Computed values

[GGA-PBEsol] half-Heusler ScPtSb, substitutional calcium on the scandium site (Ca(Sc)), on 1 of 16 sublattice sites (remark: doubtful): ΔE_sub = 0.71 eV
[GGA-PBEsol] hexagonal VB2, (11-20)-oriented surface, t_film = 7.5 Å: vacuum work function = 5.28 eV; vs measured: VB2 (P6/mmm): work function 3.98 eV (extrapolated to 0 K from linear high-temperature dependence)
[PET-OMAD-S (machine-learned potential)] CsK3Na4Se4 (P-43m) (remark: doubtful: the cell and its end members may not have kept one structure): mixing energy relative to KNaSe and CsNaSe in the F-43m structure = 6.726 meV per atom
[HSE06@PBE] ordered Mg0.5Zn0.5Cl2 (C2/m), two-dimensional structure, 1L: ionization potential (IP) = 8.97 eV
[PET-OMAD-S (machine-learned potential)] NaHg2 (P6/mmm), (10-10)-oriented surface, t_film = 17.9 Å: surface energy = 0.58 J/m^2
[PW91] tetragonal WSi2 (I4/mmm), (001)-oriented surface, t_film = 3.9 Å (remark: doubtful: it includes the strain energy of another functional's geometry): surface energy = 2.31 J/m^2
[DFT-LDA] KInS2 (R-3m), (11-20)-oriented surface, t_film = 3.9 Å: calculated direct gap Eg,dir = 2.529 eV
[PET-MAD-S 1.6 (machine-learned potential)] InGaAsSb (P3m1) (remark: doubtful: the cell and its end members may not have kept one structure): mixing energy relative to Ga2AsSb and In2AsSb in the P3m1 structure = 66.99 meV per atom
[GGA-PBE] YIn2N3 (P-3m1), (10-10) surface, 8.9 Å film: nearest-neighbor distance averaged over all atoms = 2.228 Å, distance between the top and bottom atomic planes of the slab = 7.477 Å, shortest interatomic distance = 2.154 Å
[HSEsol] In3GaAl2N6 (P3m1), substitutional silicon on the nitrogen site (Si(N)) (next to 3 Al and 1 In), on 1 of 18 sublattice sites: calculated widest gap in the density of states around EF = 0.517 eV, calculated E_LUMO − E_HOMO = 0.000 eV, net μ_spin per cell = 1 μ_B, largest on-site spin moment = 0.211 μ_B
[PET-OMat-S (machine-learned potential)] Cu2InAl3 (Fmm2), (110) surface, 8.7 Å film: surface energy = 0.83 J/m^2
[GGA-PBEsol] ordered Ge0.5Si0.5O2 (P21): highest Gamma-point phonon wavenumber of the calculated cell = 1143 cm^-1
[B3LYP] InAs, substitutional germanium on the arsenic site (Ge(As)), on 1 of 16 sublattice sites (remark: doubtful): net μ_spin per cell = 3 μ_B
[GGA-PBEsol] wurtzite AlN (P63mc), Sn substituting for Al, 1 in 18: calculated widest gap in the density of states around EF = 2.913 eV, calculated E_LUMO − E_HOMO = 0.000 eV; vs measured: undoped AlN (2H, P63mc): band gap 6.2 eV (direct)
[HSE06@PBE] CsPbBr3 (Amm2): calculated E_gap = 2.24 eV
[GGA-PBEsol] SbRhS4, sheet: length of lattice vector a = 3.584 Å, b = 12.32 Å, thickness excluding van der Waals radii = 2.962 Å